Simulation summary

crystal  case  method  H–O separation for the bond created by the reaction [Å]  Mayer bond order of the H–O bond formed in the reaction
entrance-channel complex of the gas-phase SiF(OCH$_{3}$)$_{3}$ + HF → SiF$_{2}$(OCH$_{3}$)$_{2}$ + CH$_{3}$OH protolysis  calculated as a singlet  ωB97X-D3(BJ)  1.64  0.09
the transition state of the gas-phase protolysis Rh(hfac)(CO)2 + N2H4 → Rh(NH2NH)(CO)2 + Hhfac  singlet path, step 1 of 2; Hhfac: hexafluoroacetylacetone (enol), hfac: hexafluoroacetylacetonate  ωB97X-D3(BJ)  1.64  0.16